Compound; Functional; Length of the reacting Ga–C bond in the first reactant [Å]; MBO of the reacting Ga–C bond in reactant 1; net charge on the Ga atom in reactant 1 by Hirshfeld partitioning [e]; Length of the reacting H–N bond in the second reactant [Å]; BO_Mayer(H–N) of the reacting bond in reactant 2
the gas-phase protolysis Ga(CH3)2(NH2) + NH3 → Ga(CH3)(NH2)2 + CH4; ωB97X-D3(BJ); 1.96; 1.05; 0.51; 1.01; 1.00